ωB97M-V/C-PCM//B3LYP-D4 run on In–As bond cleavage in In(OH)2(H2O)-AsH2 (a cluster model of InAs) by OH⁻ in aqueous solution, microsolvated by 6 additional H2O, c(etchant) = 1 mol/L, bond hydrolysis (remark: this method missed its lab check; the change with temperature is unreliable; the metal has fewer neighbors than in many solids, so may react far more easily than its film; the metal may hold too few waters; ωB97M-V's barriers on metals are below measured ones) finished: lg(k/s⁻¹) per bond from Eyring theory at 80 °C and c(etchant) = 1 mol/L = -1.4
DFT (r2SCAN) run on V at the Σ5 (310)[001] symmetric tilt grain boundary in bcc Mo, one solute atom per 0.78 nm² (remark: not checked against measurements) finished: E_seg^FS (substitutional site in bulk Mo → most stable site on either fracture surface, negative = bound) = -0.03 eV
harmonic transition-state theory on r²SCAN+rVV10//rev-vdW-DF2 run on the reaction Ta(CH3O)4* → Ta(CH3O)3* + CH3O* on Al-terminated Al3Ta(110) precovered with 10.8 O per nm², 1.4 nm² cell (remark: the same calculation in rev-vdW-DF2 missed its lab check on clean surfaces' barriers; the surface itself rearranges; the layer rearranges into a lower form than its reference; the layer has a lower arrangement that the search missed; the barrier may be too high, as the path starts above the reactants' lowest state; the saddle has no imaginary mode on a rigid slab; counts from the reactant's rearranged layer; the barrier may be too low, as DFT didn't follow the whole path) finished: log₁₀ of the forward rate constant k_f (s⁻¹) at 200 °C = -3.5, log₁₀ of the forward rate constant k_f (s⁻¹) at 300 °C = -0.5, log₁₀ of the forward rate constant k_f (s⁻¹) at 400 °C = 1.6
r²SCAN on r²SCAN+rVV10 geometries run on bare anatase TiO2(101), Cl atom (bonded to Ta; 2.4 Å above the adsorbate-free surface's top heavy atom; one of 2 alike) of intact adsorbed TaCl5, coverage 0.86 per nm² finished: Cl Bader charge (ground state) = -0.50 e, QTAIM charge of Cl in the presence of the core hole, including the hole's charge = 0.10 e, Bader electron gain ΔN of the adsorbate in response to core ionization (overestimates the transferred charge) = 0.17